Relaxed structures from a DFT study of Ag (Fm-3m); in tension along [111]

They can include metastable forms, forms that only their symmetry keeps from distorting, and reference structures, such as a clean host or a free molecule. Many lattices were held, and may come from another functional.

The crystal (Ag), relaxed in r2SCAN with its tensile strain held at 1% and its other strains free:
{"group": "R-3m", "cell": {"a": 2.895, "c": 7.183}, "sites": [["Ag", "3a", 0, 0, 0]]}

The crystal (Ag), relaxed in r2SCAN with its tensile strain held at 2.5% and its other strains free:
{"group": "R-3m", "cell": {"a": 2.883, "c": 7.29}, "sites": [["Ag", "3a", 0, 0, 0]]}

The crystal (Ag), relaxed in r2SCAN with its tensile strain held at 5% and its other strains free:
{"group": "R-3m", "cell": {"a": 2.867, "c": 7.468}, "sites": [["Ag", "3a", 0, 0, 0]]}

The crystal (Ag), relaxed in r2SCAN with its tensile strain held at 7.5% and its other strains free:
{"group": "R-3m", "cell": {"a": 2.853, "c": 7.645}, "sites": [["Ag", "3a", 0, 0, 0]]}

The crystal (Ag), relaxed in r2SCAN with its tensile strain held at 10% and its other strains free:
{"group": "R-3m", "cell": {"a": 2.842, "c": 7.823}, "sites": [["Ag", "3a", 0, 0, 0]]}

The crystal (Ag), relaxed in r2SCAN with its tensile strain held at 12.5% and its other strains free:
{"group": "R-3m", "cell": {"a": 2.832, "c": 8.001}, "sites": [["Ag", "3a", 0, 0, 0]]}

The crystal (Ag), relaxed in r2SCAN with its tensile strain held at 15% and its other strains free:
{"group": "R-3m", "cell": {"a": 2.823, "c": 8.179}, "sites": [["Ag", "3a", 0, 0, 0]]}

The crystal (Ag), relaxed in r2SCAN with its tensile strain held at 17.5% and its other strains free:
{"group": "R-3m", "cell": {"a": 2.816, "c": 8.356}, "sites": [["Ag", "3a", 0, 0, 0]]}

The crystal (Ag), relaxed in r2SCAN with its tensile strain held at 20% and its other strains free:
{"group": "R-3m", "cell": {"a": 2.81, "c": 8.534}, "sites": [["Ag", "3a", 0, 0, 0]]}

The crystal (Ag), relaxed in r2SCAN with its tensile strain held at 22.5% and its other strains free:
{"group": "R-3m", "cell": {"a": 2.805, "c": 8.712}, "sites": [["Ag", "3a", 0, 0, 0]]}

The crystal (Ag), relaxed in r2SCAN with its tensile strain held at 25% and its other strains free:
{"group": "R-3m", "cell": {"a": 2.8, "c": 8.89}, "sites": [["Ag", "3a", 0, 0, 0]]}

The crystal (Ag), relaxed in r2SCAN with its tensile strain held at 23.75% and its other strains free:
{"group": "R-3m", "cell": {"a": 2.802, "c": 8.801}, "sites": [["Ag", "3a", 0, 0, 0]]}

The crystal (Ag), relaxed in r2SCAN with its tensile strain held at 21.31% and its other strains free:
{"group": "R-3m", "cell": {"a": 2.807, "c": 8.627}, "sites": [["Ag", "3a", 0, 0, 0]]}

The crystal (Ag), relaxed in PBEsol with its tensile strain held at 1% and its other strains free:
{"group": "R-3m", "cell": {"a": 2.859, "c": 7.093}, "sites": [["Ag", "3a", 0, 0, 0]]}

The crystal (Ag), relaxed in PBEsol with its tensile strain held at 2.5% and its other strains free:
{"group": "R-3m", "cell": {"a": 2.847, "c": 7.199}, "sites": [["Ag", "3a", 0, 0, 0]]}

The crystal (Ag), relaxed in PBEsol with its tensile strain held at 5% and its other strains free:
{"group": "R-3m", "cell": {"a": 2.831, "c": 7.374}, "sites": [["Ag", "3a", 0, 0, 0]]}

The crystal (Ag), relaxed in PBEsol with its tensile strain held at 7.5% and its other strains free:
{"group": "R-3m", "cell": {"a": 2.818, "c": 7.55}, "sites": [["Ag", "3a", 0, 0, 0]]}

The crystal (Ag), relaxed in PBEsol with its tensile strain held at 10% and its other strains free:
{"group": "R-3m", "cell": {"a": 2.807, "c": 7.725}, "sites": [["Ag", "3a", 0, 0, 0]]}

The crystal (Ag), relaxed in PBEsol with its tensile strain held at 12.5% and its other strains free:
{"group": "R-3m", "cell": {"a": 2.798, "c": 7.901}, "sites": [["Ag", "3a", 0, 0, 0]]}

The crystal (Ag), relaxed in PBEsol with its tensile strain held at 15% and its other strains free:
{"group": "R-3m", "cell": {"a": 2.79, "c": 8.076}, "sites": [["Ag", "3a", 0, 0, 0]]}

The crystal (Ag), relaxed in PBEsol with its tensile strain held at 17.5% and its other strains free:
{"group": "R-3m", "cell": {"a": 2.783, "c": 8.252}, "sites": [["Ag", "3a", 0, 0, 0]]}

The crystal (Ag), relaxed in PBEsol with its tensile strain held at 20% and its other strains free:
{"group": "R-3m", "cell": {"a": 2.778, "c": 8.428}, "sites": [["Ag", "3a", 0, 0, 0]]}

The crystal (Ag), relaxed in PBEsol with its tensile strain held at 25% and its other strains free:
{"group": "R-3m", "cell": {"a": 2.768, "c": 8.779}, "sites": [["Ag", "3a", 0, 0, 0]]}

The crystal (Ag), relaxed in PBEsol with its tensile strain held at 27.5% and its other strains free:
{"group": "R-3m", "cell": {"a": 2.764, "c": 8.954}, "sites": [["Ag", "3a", 0, 0, 0]]}

The crystal (Ag), relaxed in PBEsol with its tensile strain held at 22.5% and its other strains free:
{"group": "R-3m", "cell": {"a": 2.773, "c": 8.603}, "sites": [["Ag", "3a", 0, 0, 0]]}

The crystal (Ag), relaxed in RPBE with its tensile strain held at 1% and its other strains free:
{"group": "R-3m", "cell": {"a": 2.969, "c": 7.367}, "sites": [["Ag", "3a", 0, 0, 0]]}

The crystal (Ag), relaxed in RPBE with its tensile strain held at 2.5% and its other strains free:
{"group": "R-3m", "cell": {"a": 2.958, "c": 7.477}, "sites": [["Ag", "3a", 0, 0, 0]]}

The crystal (Ag), relaxed in RPBE with its tensile strain held at 5% and its other strains free:
{"group": "R-3m", "cell": {"a": 2.942, "c": 7.659}, "sites": [["Ag", "3a", 0, 0, 0]]}

The crystal (Ag), relaxed in RPBE with its tensile strain held at 7.5% and its other strains free:
{"group": "R-3m", "cell": {"a": 2.93, "c": 7.842}, "sites": [["Ag", "3a", 0, 0, 0]]}

The crystal (Ag), relaxed in RPBE with its tensile strain held at 10% and its other strains free:
{"group": "R-3m", "cell": {"a": 2.919, "c": 8.024}, "sites": [["Ag", "3a", 0, 0, 0]]}

The crystal (Ag), relaxed in RPBE with its tensile strain held at 12.5% and its other strains free:
{"group": "R-3m", "cell": {"a": 2.911, "c": 8.206}, "sites": [["Ag", "3a", 0, 0, 0]]}

The crystal (Ag), relaxed in RPBE with its tensile strain held at 15% and its other strains free:
{"group": "R-3m", "cell": {"a": 2.903, "c": 8.389}, "sites": [["Ag", "3a", 0, 0, 0]]}

The crystal (Ag), relaxed in RPBE with its tensile strain held at 17.5% and its other strains free:
{"group": "R-3m", "cell": {"a": 2.897, "c": 8.571}, "sites": [["Ag", "3a", 0, 0, 0]]}

The crystal (Ag), relaxed in RPBE with its tensile strain held at 22.5% and its other strains free:
{"group": "R-3m", "cell": {"a": 2.886, "c": 8.936}, "sites": [["Ag", "3a", 0, 0, 0]]}

The crystal (Ag), relaxed in RPBE with its tensile strain held at 20% and its other strains free:
{"group": "R-3m", "cell": {"a": 2.891, "c": 8.753}, "sites": [["Ag", "3a", 0, 0, 0]]}
